Calculated properties

Fe6NiGaN2 in #225 by r²SCAN+rVV10 -> average DOS within approximately ±0.4 eV of the Fermi level 0.774 states/eV per atom, near-EF spin polarization -72.77 %, maximum local spin moment 2.433 Bohr magnetons